crystal & space group & method & remark & formation energy [eV/atom] \\
\hline
Ir4La2Si4ON & #123 & PBEsol & - & -1.32 \\
ZrNb2MoC4 (zirconium niobium molybdenum carbide) & #166 & r2SCAN & - & -0.60 \\
Hf3ZrFe4 & P4/mmm & PET-OMat-S (machine-learned potential) & - & -0.31 \\
Ag-Cu-In compound AgCu8In3 & #160 & r2SCAN & - & -0.01 \\
CdK4AsP & #160 & LDA & doubtful: it includes the strain energy of another functional's geometry & -0.39 \\
CaSbS2F & P4/nmm & r²SCAN+D3(BJ) & - & -1.98 \\
Co3SiGe2 & #164 & RPA@PBEsol & doubtful: it includes the strain energy of another functional's geometry & -0.03 \\
UAsTe & #139 & LDA & - & -0.58 \\
La3Hg3Sb4 & I-43d & PBEsol & - & -0.65 \\
Mg6PbO8 (magnesium lead oxide) & #225 & r2SCAN & - & -2.51 \\
Fe-Co compound FeCo2 & #65 & PET-OMat-S (machine-learned potential) & not the ground state & 0.02 \\
Nb2PdS4 & C2/m & PET-MAD-S 1.6 (machine-learned potential) & - & -1.06 \\